Simulation summary

| formula | space group | case | functional | remark | result | measured |
|---|---|---|---|---|---|---|
| gaseous GeH3GeH3 | - | - | ωB97X-D3(BJ) | - | permanent electric dipole moment (μ) 0.00 D | - |
| hydroxyl-covered monoclinic HfO$_{2}$(-111) with OH densities of 2.3 nm⁻² (terminal) and 2.3 nm⁻² (bridging) | - | Cl atom (in Cl3Hf; bonded to Hf) of the adsorbed product of the step O-H* + HfCl4 → O-HfCl3* + HCl, coverage 0.76 per nm² | PBEsol ΔSCF on r2SCAN+rVV10 geometries | not checked against measurements; the product may have lower forms | Cl 2p3/2 XPS chemical shift referenced to the Cl atom bonded to Hf in the free HfCl$_{4}$ molecule -2.34 eV | - |
| one Na atom on free-standing pristine monolayer h-BN, at 6% biaxial tension | - | where it lands, in a periodic sheet of 72 atoms | r2SCAN+rVV10 | - | top filled electronic level, measured from the vacuum level on the side where the atom sits -3.08 eV; LUMO energy referenced to vacuum at the atom-bearing face -1.90 eV | - |
| gas-phase electron-impact dissociative ionization e + AlH$_{2}$I → AlHI⁺ + H + 2e | - | - | CCSD(T)//ωB97X-D3(BJ) | not checked against measurements | thermodynamic energy threshold E$_{thr}$ at 0 K 10.61 eV | - |
| Rh(CO)$_{3}$ + Br⁻ channel of DEA to gaseous RhBr(CO)$_{3}$ | - | - | CCSD(T)//ωB97X-D3(BJ) | not checked against measurements | thermodynamic energy threshold E$_{thr}$ at 0 K 0.00 eV | - |
| amorphous InGaZnO4 | - | O atom (of a hydroxyl; neighbours Ga at 1.87 Å (which has 5 O), In at 2.10 Å (6 O); H at 0.995 Å; 1.0 Å from the defect) at interstitial H (charge +1; as a hydroxyl; nearest metals Ga at 2.3 Å, In at 2.6 Å, Ga at 2.6 Å, Zn at 2.7 Å and Ga at 2.9 Å) | HSE06 on r2SCAN geometries | such values missed their lab check; a learned potential made the glass | ¹⁷O C_Q 6.13 MHz; asymmetry parameter η of the electric field gradient tensor 0.61 | - |
| tetragonal zirconium trialuminide | - | r2SCAN structure | r2SCAN + Boltzmann transport with a constant mean free path | not checked against measurements | relative resistivity change in a transverse magnetic field (orbital effect, averaged over three axes, B times mean free path of 100 T nm) 1.2 %; relative resistivity change in a transverse magnetic field (orbital effect, averaged over three axes, B times mean free path of 1000 T nm) 41 %; orbital magnetoresistance with field parallel to current (average of three axes, B times mean free path = 100 T nm) 0.56 %; orbital magnetoresistance with field parallel to current (average of three axes, B times mean free path = 1000 T nm) 20 % | - |
| amidine formation on Ir(111) via Me-amd(ad) + H$_{2}$O(ad) → HMe-amd(ad) + OH(ad) | - | HMe-amd: N,N'-dimethylacetamidine, Me-amd: N,N'-dimethylacetamidinate | optB88-vdW//rev-vdW-DF2 | not checked against measurements | reaction energy with each species adsorbed separately 0.44 eV | - |
| rearranged SiHClI$_{2}$⁺ → SiHClI⁺ + I (gas phase) | - | - | ωB97M-V//ωB97X-D3(BJ) | not checked against measurements | dissociation energy (T = 0 K) 1.14 eV | - |
| niobium–silver neutral-atom pair in isolation | - | lowest electronic state found, classical scattering by the repulsive part of the potential, by centre-of-mass energy | scalar-relativistic r2SCAN | not checked against measurements | momentum-transfer cross section at 100 eV 4.81 Å²; momentum-transfer cross section at 300 eV 3.10 Å²; momentum-transfer cross section at 1000 eV 1.80 Å²; momentum-transfer cross section at 3000 eV 0.969 Å² | - |
| N at the coincidence interface of Ru(0001) with TiN(001) | - | substituting for Ru 1.4 Å from the interface plane, one solute atom per 1.01 nm², matched at 16:11 surface cells, rotated by 4.3°, TiN strained by 3.1% and -0.2% | DFT-r2SCAN | not checked against measurements; an idealized interface, with no sites tried inside the TiN | energy of the segregated solute minus that of the solute on an interstitial site in bulk Ru -0.88 eV | - |
| TiN (100), bare | - | (2,4-dimethylpentadienyl)(ethylcyclopentadienyl)ruthenium adsorbed on a full inhibitor layer of butylphosphonic acid (bound by BuPO3H2 → PC4H10O3* + ½ H2; 5.6 per nm²), less one molecule per cell,, 1.78 nm² cell | transition-state theory on r2SCAN+rVV10 | not checked against measurements; with estimated vibrations | log10 k$_{des}$ (k$_{des}$ in s⁻¹) for desorption of the intact molecule at 150 °C 12.6 | - |
| SiOₓ (amorphous, x = 1.75, cell formula Si$_{40}$O$_{70}$) | - | reaction Si-O + HF → Si-F + H-O of one molecule with one Si-O bond, at one 1.63 Å bond picked for a low transition state, with the attacked Si bonded to 4 O, and the leaving O to 2 Si at an angle of 119° to the bond | transition-state theory on r2SCAN+rVV10 | not checked against measurements; the glass is a bond-switching model; the attacked bond doesn't fully break; no tunnelling or back reaction | log10 of the pre-exponential factor in s⁻¹ at 900 °C, including the zero-point contribution 12.9 | - |
| amorphous SiO$_{2}$ with 4.1 OH per 100 Å² of surface | - | reaction O-[C2H6ClSi]* + MoO2Cl2 → O-MoOCl2(O[C2H6ClSi])* at a full inhibitor layer of dichlorodimethylsilane (bound by SiMe2Cl2 + H* → SiC2H6Cl* + HCl; 2.8 per nm²), less one molecule per cell,, 1.45 nm² cell | HSE06-D3(BJ)//r2SCAN+rVV10 | not checked against measurements; an unconfirmed saddle; one patch of a glass that a learned potential made; the slab has a lower form | saddle-point energy relative to the isolated reactants 1.30 eV; energy barrier with respect to the adsorbed state 2.11 eV | - |
| an isolated pair of neutral Ir and Pt atoms | - | lowest electronic state found, classical scattering by the repulsive part of the potential, by centre-of-mass energy | scalar-relativistic LDA | not checked against measurements | momentum-transfer cross section at 100 eV 5.33 Å²; momentum-transfer cross section at 300 eV 3.68 Å²; momentum-transfer cross section at 1000 eV 2.25 Å²; momentum-transfer cross section at 3000 eV 1.32 Å² | - |
| Cu$_{2}$O(100) slab with 5.6 bridge-bonded OH per nm² (native Cu oxide model) | - | reaction RuCpEt(CO)2 → Ru(C5H5)(CO)2* + Et* (RuCpEt(CO)2 = dicarbonyl(cyclopentadienyl)(ethyl)ruthenium), 1.43 nm² cell | rev-vdW-DF2//r2SCAN+rVV10 | r2SCAN+rVV10 missed its lab check on barriers; the saddle covers only part of the step | energy barrier with respect to the adsorbed state 1.34 eV; saddle-point energy relative to the isolated reactants 0.68 eV | - |
| gas-phase dissociative electron attachment e⁻ + SbMe2(NHMe) → SbMe2 + NHMe⁻ | - | - | B2GP-PLYP-D3(BJ)//ωB97X-D3(BJ) | not checked against measurements | thermodynamic energy threshold E$_{thr}$ at 0 K 2.12 eV | - |
| CH$_{3}$NHC_ads on cobalt (0001) | - | - | rev-vdW-DF2 | this method missed its lab check | energy of formation from CH$_{4}$(g), NH$_{3}$(g) and H$_{2}$(g) 1.70 eV | - |
| InGaZnO4 (R3m) with Zr on 6.25% of the Ga sites (7.7×10²⁰ cm⁻³) | - | crystal with Ga and Zn in separate layers, periodic array of neutral dopants, at the undoped r2SCAN lattice, no spin-orbit coupling | LAK on r2SCAN geometries | the same calculation in HSE06 missed its lab check | computed band gap change of the undoped host at the same electron concentration in a jellium background 0.010 eV; optical band gap widening (undoped host, same electron concentration, jellium background) 0.990 eV; optical effective mass m*$_{opt}$ of the dopant-free host with as many extra electrons and a uniform neutralizing background 0.393 m_0; bare plasma frequency ω$_{p}$ of the dopant-free host with equally many electrons in jellium 1.64 eV | - |
| anatase TiO$_{2}$(001) hydroxylated to 4.7 terminal OH groups/nm² | - | Zn atom (in C2H5Zn; bonded to C, and to 2 O of the surface) of the adsorbed product of the step O-H* + ZnEt2 → O-ZnEt* + C2H6, coverage 0.78 per nm² | HSE06 ΔSCF on r2SCAN+rVV10 geometries | its lab check passed, but had no case like this; the real surface's full reconstruction is left out; its calibration, in a metal, may not carry over; the product may have lower forms | Zn 2p3/2 BE (vs. E$_{vac}$ of the adsorbate-free surface, one-point calibration to experiment) 1027.44 eV | - |
| clean m-ZrO$_{2}$(-111) | - | N atom (in C6H18N3Zr; bonded to 2 C and Zr) of reacted Zr(NMe2)4 (split into C6H18N3Zr (on O and Zr) and C2H6N (on Zr)), coverage 0.75 per nm² | r2SCAN ΔSCF on r2SCAN+rVV10 geometries | its lab check passed, but had no case like this; other products may be lower | N 1s BE (vs. E$_{vac}$ of the adsorbate-free surface, one-point calibration to experiment) 402.83 eV | - |
| polar Pca2₁ phase of Hf$_{0.5}$Zr$_{0.5}$O$_{2}$ with 9.38 cat.% Mn and compensating vacancies on 4.69% of O sites | - | stress-free, one quasi-random Zr15Hf14Mn3O61 cell, single domain, axis 1 the long one and 3 along the polarization as counted from fluorite | DFT-PBEsol | not checked against measurements | stiffness matrix element C11 313 GPa; stiffness matrix element C22 342 GPa; stiffness matrix element C33 341 GPa; stiffness matrix element C23 119 GPa; stiffness matrix element C13 109 GPa; stiffness matrix element C12 133 GPa | - |
| Si-N bond breaking by H2O (H$_{3}$PO$_{4}$-assisted, aqueous, Si3N4 cluster model Si(NH$_{2}$)$_{2}$(OH)-NH$_{2}$) | - | 3 further explicit waters, etchant at 1 mol/L, associative path | B3LYP-D4/C-PCM | this method missed its lab check; ωB97M-V's Si-N barriers are far below those from measured etch rates | rise in G at 25 °C evaluated between the same two points as the ωB97M-V barrier 26.5 kJ/mol | - |
| hydrogen–lutetium neutral-atom pair in isolation | - | lowest electronic state found, positive if the Lu end is positive | scalar-relativistic r2SCAN | - | dipole moment with the atoms 0.3 Å apart 0.18 D; dipole moment with the atoms 0.35 Å apart 0.18 D; dipole moment with the atoms 0.4 Å apart 0.20 D; dipole moment with the atoms 0.45 Å apart 0.24 D; dipole moment with the atoms 0.5 Å apart 0.31 D; dipole moment with the atoms 0.6 Å apart 0.23 D | - |
| atomic B adsorbed on Si-terminated C54-TiSi2(111) | - | - | rev-vdW-DF2 | this method missed its lab check; the surface itself rearranges | formation energy relative to BH$_{3}$(g) and H$_{2}$(g) -0.73 eV | - |
| gas-phase transition state [WCl$_{5}$···Si(OCH$_{3}$)(OSiH$_{3}$)$_{3}$]‡ leading to W(OSi(OSiH$_{3}$)$_{3}$)Cl$_{4}$ + CH$_{3}$Cl | - | doublet path, step 1 of 2; second reactant: a molecular model of a methoxy group; surface modeled: silica | ωB97X-D3(BJ) | - | d(W–Cl) for the bond broken by the reaction 2.30 Å; W-Cl Mayer bond order (bond broken by the reaction) 1.09; d(C–O) for the bond broken by the reaction 2.26 Å; C-O Mayer bond order (bond broken by the reaction) 0.16; W-O internuclear distance for the bond formed in going from reactants to products 1.86 Å; MBO of the W–O bond that forms in the reaction 1.06 | - |
| TiF$_{4}$ (titanium tetrafluoride) | Pnma | - | rev-vdW-DF2 | not checked against measurements; has imaginary modes | formation energy -3.45 eV per atom | formation enthalpy -393.6 kcal/mol, or -3.414 eV/atom (298 K) |
| the gas-phase dissociative ionization e⁻ + SiH2(vinyl) → SiH2⁺ + C2H3 + 2 e⁻ | - | - | B2GP-PLYP-D3(BJ)//ωB97X-D3(BJ) | not checked against measurements | thermodynamic energy threshold E$_{thr}$ at 0 K 12.15 eV | - |
| fluorine–scandium neutral-atom pair in isolation | - | lowest electronic state found, relative to the separate atoms | scalar-relativistic PBE0 | not checked against measurements | potential energy of interaction with the atoms 0.9 Å apart 47.33 eV; potential energy of interaction with the atoms 1 Å apart 27.99 eV; potential energy of interaction with the atoms 1.1 Å apart 15.44 eV; potential energy of interaction with the atoms 1.2 Å apart 6.994 eV; potential energy of interaction with the atoms 1.3 Å apart 1.378 eV; potential energy of interaction with the atoms 1.4 Å apart -2.189 eV | - |
| antiparallel bilayer of SnS2 with its upper layer shifted 1/6 of the cell's long diagonal from AbC CbA stacking | - | at +4% biaxial strain, sites lettered from the bottom, anions in capitals, AbC AcB is at 1/3 | r2SCAN+rVV10 | not checked against measurements | energy measured from that of the AbC AcB stacking sequence 60.91 meV per unit cell; vertical separation between the closest atomic planes of neighboring layers 3.483 Å; potential step ΔV (upper minus lower vacuum) 1.3 mV | - |
| gas-phase reaction AlHI2 → AlI2 + H | - | - | ωB97M-V//PBE0-D3(BJ) | not checked against measurements | bond dissociation enthalpy, ΔH_298 337.9 kJ/mol; reaction free energy at 298 K and 1 bar 303 kJ/mol; reaction free energy at 500 K and 1 bar 280 kJ/mol; reaction free energy at 700 K and 1 bar 256 kJ/mol | - |
| ordered Ge$_{0.25}$Si$_{0.75}$ | P-4m2 | interstitial iron (Fe$_\text{i}$), an ordered alloy, with the pure elements as reservoirs | DFT-HSE06 | a lower state may be missing; a hybrid suits this metal reservoir poorly; not checked against measurements | energy of defect formation with the Fermi level at the gap centre 1.49 eV; favoured charge state with the Fermi energy at the middle of the band gap 1 e; defect formation energy of the +1 charge state for E$_{F}$ at the valence band edge 1.03 eV; defect formation energy of the 0 charge state for E$_{F}$ at the valence band edge 1.71 eV | - |